{"compound": "B0.5Si0.5O1.75 glass", "method": "r2SCAN with HSE06's shift", "remark": "a learned potential made the glass", "calculated Tauc gap [eV]": 8.16, "refractive index at 633 nm": 1.461}
{"compound": "Se0.36Ge0.27In0.2Te0.17 glass", "method": "r2SCAN+rVV10", "remark": "a learned potential made the glass", "density [g/cm³]": 5.368, "Young's modulus [GPa]": 31.0, "mean coordination": 3.21, "mean bond length [Å]": 2.667, "formation energy [eV/atom]": -0.253}
{"compound": "Te0.35As0.25Se0.25Sb0.15 glass", "method": "r2SCAN with HSE06's shift", "remark": "a learned potential made the glass; this method failed a lab check: Tauc gap, between like materials", "calculated Tauc gap [eV]": 0.935}
{"compound": "amorphous Sb60S40", "method": "r2SCAN with HSE06's shift", "remark": "a learned potential made the glass; this method failed a lab check: Tauc gap, between like materials", "calculated Tauc gap [eV]": 0.645}
{"compound": "Si0.56La0.3Ti0.14O1.85 glass", "method": "r2SCAN with HSE06's shift", "remark": "a learned potential made the glass", "calculated Tauc gap [eV]": 4.54, "refractive index at 633 nm": 1.800}
{"compound": "Si0.74K0.19Al0.07O1.68 glass", "method": "r2SCAN+rVV10", "remark": "a learned potential made the glass", "density [g/cm³]": 2.323, "Young's modulus [GPa]": 56.8, "mean coordination of the cations": 4.60, "mean bond length [Å]": 2.020, "formation energy [eV/atom]": -2.93}
{"compound": "glassy Fe0.56Co0.3P0.14", "method": "r2SCAN meta-GGA", "remark": "a learned potential made the glass", "density [g/cm³]": 7.625, "mean coordination": 12.4, "mean bond length [Å]": 2.549, "formation energy [eV/atom]": -0.0697}
{"compound": "amorphous Ge25Te61Se14", "method": "r2SCAN+rVV10", "remark": "a learned potential made the glass", "density [g/cm³]": 5.270, "Young's modulus [GPa]": 19.6, "mean coordination": 2.55, "mean bond length [Å]": 2.628, "formation energy [eV/atom]": 0.0162}
{"compound": "amorphous In53Sn47 oxide", "method": "r2SCAN+rVV10", "remark": "a learned potential made the glass", "density [g/cm³]": 6.711, "Young's modulus [GPa]": 114, "mean coordination of the cations": 5.77, "mean bond length [Å]": 2.117, "formation energy [eV/atom]": -1.77}
{"compound": "amorphous Co44Fe38Ta11Zr7", "method": "r2SCAN meta-GGA", "remark": "a learned potential made the glass", "density [g/cm³]": 9.490, "mean coordination": 12.6, "mean bond length [Å]": 2.638, "formation energy [eV/atom]": 0.0363}
{"compound": "amorphous Si26Sb5Te69", "method": "r2SCAN with HSE06's shift", "remark": "a learned potential made the glass; this method failed a lab check: Tauc gap, between like materials", "calculated Tauc gap [eV]": 1.10}
{"compound": "silicon-boron-carbon-nitrogen glass (12 at.% Si, 20 at.% B, 52 at.% C and 16 at.% N, ρ = 3.275 g/cm³)", "method": "r2SCAN+rVV10", "remark": "a learned potential made the glass", "Young's modulus [GPa]": 525, "mean coordination": 3.92, "mean bond length [Å]": 1.637, "formation energy [eV/atom]": 0.146, "pressure [GPa]": 17}
{"compound": "amorphous Ge50In14Te36", "method": "r2SCAN with HSE06's shift", "remark": "a learned potential made the glass; this method failed a lab check: Tauc gap, between like materials", "calculated Tauc gap [eV]": 0.284}
{"compound": "amorphous Ge50Se50", "method": "r2SCAN with HSE06's shift", "remark": "a learned potential made the glass", "refractive index at 1550 nm": 3.553}
{"compound": "amorphous Ge50Se36S14", "method": "r2SCAN with HSE06's shift", "remark": "a learned potential made the glass", "refractive index at 1550 nm": 3.763}
{"compound": "Si0.59Al0.35Zn0.06O1.76 glass", "method": "r2SCAN meta-GGA", "remark": "a learned potential made the glass", "static dielectric constant": 5.57}
{"compound": "Se0.35As0.29Te0.25Ge0.11 glass", "method": "r2SCAN with HSE06's shift", "remark": "a learned potential made the glass", "refractive index at 1550 nm": 3.242}
{"compound": "amorphous B39Li30Si26P5 oxide", "method": "r2SCAN with HSE06's shift", "remark": "a learned potential made the glass", "calculated Tauc gap [eV]": 7.36, "refractive index at 633 nm": 1.512}
{"compound": "amorphous Sb28Si20Se47Te5", "method": "r2SCAN with HSE06's shift", "remark": "a learned potential made the glass", "refractive index at 1550 nm": 3.007}
{"compound": "amorphous Si91Al9 oxynitride with 35% N", "method": "r2SCAN meta-GGA", "remark": "a learned potential made the glass", "static dielectric constant": 6.04}
{"compound": "Nb0.37La0.36Hf0.27O2 glass", "method": "r2SCAN with HSE06's shift", "remark": "a learned potential made the glass", "calculated Tauc gap [eV]": 4.48, "refractive index at 633 nm": 2.114}
{"compound": "amorphous B40Si40Al20 oxide", "method": "r2SCAN with HSE06's shift", "remark": "a learned potential made the glass", "calculated Tauc gap [eV]": 7.42, "refractive index at 633 nm": 1.469}
{"compound": "La0.59Hf0.31Zr0.05Te0.05O1.71 glass", "method": "r2SCAN+rVV10", "remark": "a learned potential made the glass", "density [g/cm³]": 7.029, "Young's modulus [GPa]": 91.3, "mean coordination of the cations": 6.43, "mean bond length [Å]": 2.344, "formation energy [eV/atom]": -3.60}
{"compound": "Se0.69As0.31 glass", "method": "r2SCAN meta-GGA", "remark": "a learned potential made the glass", "static dielectric constant": 10.6}